Hf2WV2Se10 (P-3m1, no. 164) | rVV10 | incompressibility: 38 GPa
VNi6Si (P4/mmm, no. 123) | PBEsol | incompressibility: 239 GPa
Ca2PtCuAl4 (Amm2, no. 38) | r2SCAN | incompressibility: 63 GPa
GaAlBAs3 (Cm, no. 8), on the lattice of GaAlBP3 | SevenNet-0 (machine-learned potential) | incompressibility: 123 GPa
Hf2VS2Se4 (P-3m1, no. 164) | rVV10 | incompressibility: 39 GPa
Pt3Cu5 (I-4m2) | EAM (force field) | incompressibility: 165 GPa
V3Fe (Pm-3n, no. 223) | r2SCAN | incompressibility: 231 GPa
SrMgS2 (Pmmn, no. 59) | r2SCAN | incompressibility: 57 GPa
ZrInAl2 (P4/mmm, no. 123) | HSE06 | incompressibility: 98 GPa
Zn3STe2 (C222) | PBEsol | incompressibility: 64 GPa
NiMoH6 (R-3m, no. 166) | r2SCAN | incompressibility: 157 GPa
NiPtSi4 (P2_12_12, no. 18) | MACE-MPA-0 (machine-learned potential) | incompressibility: 146 GPa
SrCuNiP2 (C2, no. 5) | PET-OMat-S (machine-learned potential) | incompressibility: 88 GPa
HfMo5 (Cmmm, no. 65) | HSE06 | incompressibility: 245 GPa
NbW2MoS8 (Pmm2, no. 25) | GFN1-xTB (tight binding) | incompressibility: 58 GPa
Tl2PdS2 (Cmc2_1, no. 36) | PET-OMat-S (machine-learned potential) | incompressibility: 28 GPa